HSE predicts that a vacant Si site neighboring H in an interstitial position in 4H-CSi (space group #186) (4H polytype, charge -1, spin 1, on the hexagonal site of Si, about C3v symmetry, nucleus: C with 4 Si at 1.88 to 1.90 Å, 2.97 Å from the atom with the most spin, mean of 6 alike) has an A$_{iso}$(¹³C) of 6.24 MHz, a ¹³C anisotropic hyperfine parameter b (A∥ = a + 2b) of 2.06 MHz, a Voronoi spin population of the atom of 0.036 electrons, a l = 0 projected spin population in the atom's PAW sphere of 0.002 electrons and a p-orbital spin population in the atom's PAW sphere of 0.021 electrons.
r2SCAN + T-matrix and Boltzmann transport predicts that the Ga vacancy in zinc-blende GaP (space group #216) (charge -3, no free-carrier scattering, 1e20 defects/cm³) (remark: this method missed its lab check on dopants that give free carriers; the defect's scattering is probably a little low; the change in the bonds probably reaches beyond the atoms calculated; a lower structure may have been missed; this charge state may not be the stable one) has a ⟨τ$_{ph}$-def⁻¹⟩ at 0.5 THz of 0.057 ns⁻¹, a ⟨τ$_{ph}$-def⁻¹⟩ at 1 THz of 0.98 ns⁻¹, a ⟨τ$_{ph}$-def⁻¹⟩ at 1.5 THz of 5.8 ns⁻¹, a ⟨τ$_{ph}$-def⁻¹⟩ at 2 THz of 24 ns⁻¹ and a ⟨τ$_{ph}$-def⁻¹⟩ at 3 THz of 72 ns⁻¹.
LDA on r2SCAN+rVV10 geometries predicts that a Pca2_1 Hf$_{0.5}$Zr$_{0.5}$O$_2$(111) ferroelectric capacitor with Si-terminated CoSi$_2$(111) electrodes under short-circuit boundary conditions (6 cation planes thick, ordered alloy, fluorite-type CoSi2 strained to fit the film, abrupt single-domain model, polarization counted from cubic fluorite) (remark: the same calculation in r2SCAN+rVV10 missed its lab check; includes any change in the interface's bonding) has an n-type SBH difference between polarization states (away from minus toward the electrode) of -0.05 eV.
RPBE on rescaled r2SCAN geometries predicts that a free-standing [111] NW (diameter 0.86 nm) of cubic W (space group #229) (10 atoms per repeat) (remark: this method missed its lab check on elements' work functions) has a Φ of 4.12 eV.
PBEsol on r2SCAN geometries gives beryllium interstitial in amorphous SiO$_2$ (charge 0, mean over cells' lowest sites) (remark: not checked against measurements; a learned potential made the glass) a dissolution energy relative to bulk Be of 0.31 eV and a solution energy referenced to the isolated Be atom of -3.67 eV.
GGA-PBEsol predicts that Mg-doped monoclinic ZrO$_2$ (P21/c) with Mg on 6.25% of cation sites and charge-compensating vacancies on 3.12% of O sites (clamped to the polar phase's (001) plane at 0% biaxial strain, in its own lowest orientation, one quasi-random Zr30Mg2O62 cell) (remark: not checked against measurements) has a short lattice constant of the pseudocubic cell of 5.056 Å, a b$_{pc}$ (a$_{pc}$ ≤ b$_{pc}$ ≤ c$_{pc}$) of 5.228 Å and a largest pseudocubic lattice parameter of 5.295 Å.
r2SCAN+rVV10//rev-vdW-DF2 predicts that an adlayer of dmap on Si-terminated NiSi2(111) (1.54 nm² cell, dmap: 1-dimethylamino-2-propoxide) (remark: not checked against measurements) has an adlayer energy of formation normalised per adsorbate, 4.6 adsorbates per nm², reference gases CH$_4$, H$_2$O, NH$_3$ and H$_2$ of 4.00 eV.
transition-state theory on rev-vdW-DF2//r2SCAN+rVV10 predicts that the reaction [C4H7O2]* + Ru(EtCp)2 → EtCp* + [C4H7O2]Ru(EtCp) (Ru(EtCp)2 = bis(ethylcyclopentadienyl)ruthenium) at a full inhibitor layer of butanoic acid (bound by nPrCOOH + OH* → C4H7O2* + H2O; 3.4 per nm²) on amorphous SiO$_2$ film surface with an areal OH density of 4.1/nm² (1.45 nm² cell, gas at 10 Pa) (remark: not checked against measurements; a higher saddle may lie on the way; from a constrained structure, not a true saddle; one patch of a glass that a learned potential made; the by-product is still bonded; the separated products may be too high; the slab has a lower form; with estimated vibrations) has a log10 of net reaction events per site per second at 150 °C, disregarding competing reactions of -42.6, a log10 of net reaction events per site per second at 250 °C, disregarding competing reactions of -35.1 and a log10 of net reaction events per site per second at 350 °C, disregarding competing reactions of -29.9.
HSE predicts that Pca2₁ ZrO$_2$ with 6.25% Ce on the cation sites (stress-free, one quasi-random Zr30Ce2O64 cell, single domain, axis 1 the long one and 3 along the polarization as counted from fluorite) (remark: not checked against measurements) has an e33 of -1.48 C/m², an e31 of -1.99 C/m², an e32 of -1.83 C/m², an e15 of -0.30 C/m² and an e24 of 0.65 C/m².
r2SCAN ΔSCF gives N on O's site next to a vacancy of O in Si2N2O (space group Cmc21) (charge +1, atom: Si with 4 N at 1.61 to 1.79 Å, 1.6 Å from the defect) (remark: such values missed their lab check; the frozen core may make Si's shifts 10 to 20% too large) an E$_B$(Si 2p) − E$_B$(Si 2p, perfect crystal) of -0.60 eV, a Si 2p BE shift due to initial-state effects, relative to the perfect lattice of -0.45 eV and a screening contribution to the Si 2p binding-energy shift with respect to the pristine crystal of -0.15 eV.
PBE0-D3(BJ)//ωB97X-D3(BJ) gives gaseous GaH(OEt) (name: ethoxohydridogallium) (remark: not checked against measurements) a vertical IE of 7.99 eV, an adiabatic ionization energy (AIE) of 6.92 eV, a vertical first electron affinity of 0.96 eV, an EA_ad of 1.47 eV and a VDE of the anion of 1.86 eV.
r2SCAN+rVV10 gives the reaction [C6H17N2Si]* + Hf(OtBu)4 → OtBu* + [C6H17N2Si]Hf(OtBu)3* (Hf(OtBu)4 = tetrakis(tert-butoxo)hafnium) at a full inhibitor layer of bis(dimethylamino)dimethylsilane (bound by SiMe2(NMe2)2 → SiC6H17N2* + ½ H2; 1.9 per nm²), less one molecule per cell, on bare Ru(0001) slab (1.57 nm² cell) (remark: not checked against measurements; from a constrained structure, not a true saddle) a transition-state energy referenced to the reactants at infinite separation of 1.66 eV and an energy barrier with respect to the adsorbed state of 3.09 eV.